First-principles data

Compound	Symmetry	Case	Method	Remark	Result
AgIn	-	(100) surface slab, thickness ≈ 7 Å, indices referred to the ordered cell	PW91	-	average DOS within approximately ±0.2 eV of the Fermi level 0.429 states/eV per atom
TiO₂	-	(100) surface slab, with a thickness of about 14 Å	DFT (PBE)	-	computed E_g^dir 2.224 eV
Al₅BP₆	Cm, no. 8	-	r2SCAN0	-	computed largest energy gap near the Fermi level 2.813 eV; computed ε(lowest unoccupied) − ε(highest occupied) 2.813 eV
ScCu2InO4	C2/m	(010) surface, 8.1 Å film	DFT (PBEsol)	-	CBM depth below vacuum 3.5 eV
Cu2ZnGeTe4	I-4	Al substituting for Zn, 1 in 5	PET-OMAD-S (machine-learned potential)	-	energy of substitution 0.1 eV
W₃MoS₄O₄	Cm, no. 8	-	r2SCAN meta-GGA	-	hole conductivity effective mass (directional harmonic mean) 0.527 m_e
Ga3AlP4	P-4m2	Si substituting for P (next to 4 Ga), 1 in 16	DFT (PBEsol)	-	unit-cell edge length a 3.842 Å; cell parameter along the c axis 11.00 Å; ⟨d⟩ from the doped site to its 4 NNs 2.388 Å; volumetric strain based on volume per atom 0.511 %
InBi(001) surface	P4/nmm, no. 129	film 9.8 angstroms in thickness	DFT (PBE)	doubtful: it includes the strain energy of another functional's geometry	surface formation energy 0.2 J/m²
B₃As₂N	Cmc2₁, no. 36	-	GFN1-xTB (tight binding)	-	hole conductivity effective mass (directional harmonic mean) 0.549 m_e; Voigt–Reuss–Hill shear modulus 175.8 GPa; VRH Young's modulus 410.4 GPa; highest Gamma-point phonon wavenumber of the calculated cell 872.1 cm⁻¹; mixing energy relative to BAs and BN in the P63mc structure 276.8 meV/atom; Poisson's ratio from the Hill-averaged bulk and shear moduli 0.167
MgAl	R-3m	-	DFT (PBE)	-	average DOS within approximately ±0.2 eV of the Fermi level 0.397 states/eV per atom; ⟨v_F⟩ 11.99 10⁵ m/s
InGaAl2O6	R3	Pb substituting for Al (site 2 of 2), 1 in 8	PET-OMat-S (machine-learned potential)	-	energy of substitution 6.8 eV
VTaC₂	R3̄m, no. 166	-	rSCAN	-	average DOS within approximately ±0.4 eV of the Fermi level 0.399 states/eV per atom
IrTe₂(001) surface	C2/m, no. 12	film 8.8 angstroms in thickness	PET-MAD-S 1.6 (machine-learned potential)	-	surface formation energy 0.8 J/m²
Ga2NP	P3m1	(11-20) surface, 7.0 Å film	PBE+D3(BJ)	doubtful: it includes the strain energy of another functional's geometry	surface formation energy 0.8 J/m²
KLiAu₂S₂	Amm2, no. 38	-	DFT (PBE)	doubtful: the cell's symmetry or starting geometry may have kept it from a lower structure	V/N 27 Å³ per atom
ordered Si₀.₅Ge₀.₅	P3̄m1, no. 164	neutral Cuᵢ defect, periodic cell with 36 atoms	DFT (PBE)	-	maximum host-atom displacement 0.073 Å
Mg₈S₆SeTe	Cm, no. 8	-	SevenNet-l3i5+D3(BJ) (machine-learned potential)	-	Θ_D (elastic) 290.6 K
SnSi₂Ge₃	P3m1, no. 156	Bi_Ge defect (next to 1 Si and 3 Sn), 1 of 12 replaced	DFT (PBE)	-	energy of substitution 1.3 eV
Sc₂InGaO₆	R3, no. 146	-	SevenNet-l3i5 (machine-learned potential)	-	Voigt–Reuss–Hill shear modulus 69.23 GPa; VRH Young's modulus 182.6 GPa; highest Gamma-point phonon wavenumber of the calculated cell 616.1 cm⁻¹; mixing energy relative to ScInO₃ and ScGaO₃ in the R32 structure -0.054 meV/atom; Poisson's ratio from the Hill-averaged bulk and shear moduli 0.319; longitudinal acoustic velocity (polycrystalline average) 7.058 km/s
ordered BaSi₁.₅Ge₀.₅(010) surface	Imm2, no. 44	film 9.4 angstroms in thickness	PBE+D3	doubtful: it includes the strain energy of another functional's geometry	surface formation energy 0.9 J/m²
CeS(110) surface	Fm3̄m, no. 225	film 10.1 angstroms in thickness	DFT (PBE)	doubtful	average DOS within approximately ±0.2 eV of the Fermi level 3.510 states/eV per atom
Ga₂Al₂PAs₃	P1, no. 1	neutral Ga_As defect (site 3 of 3), relative to the pure elements, supercell of 32 atoms	PET-OMat-S (machine-learned potential)	-	defect formation enthalpy ΔH_f 2.7 eV
ordered Ba₀.₂₅Sr₀.₇₅	Fm3̄m, no. 225	-	PET-OMAD-S (machine-learned potential)	-	formation energy from the elements 0.0 eV per atom
Mg4I5Br3	-	sheet	DFT (PBEsol)	-	CBM depth below vacuum 2.7 eV